Computed values

reaction [Ba(H2O)9]²⁺ + C6H4O2²⁻ ⇌ [Ba(C6H4O2)(H2O)6] + 3 H2O in aqueous solution, ligand, in any protonation state: catecholate by ωB97M-V/SMD//B3LYP-D4 with no outer waters (remark: this method missed its lab check; the method's mean absolute error on like measurements is 9.3 log units) -> lg K for complex formation at 25 °C 11.9, standard reaction Gibbs energy at 25 °C -67.6 kJ/mol
amorphous InGaZnO_x (In/Ga/Zn molar ratio 1/1/2), Ga atom (bonded to 4 O; 3.43 Å from the defect) at an O vacancy (charge +2; the missing O was bonded to 4 In; nearest metals In at 2.3 Å, In at 2.4 Å, In at 2.4 Å, Zn at 2.8 Å and In at 3.3 Å) by LAK on r2SCAN geometries (remark: such values missed their lab check; a learned potential made the glass; includes a lasting rearrangement of the glass; the sign means little, as η is near 1) -> C_Q(⁷¹Ga) -21.7 MHz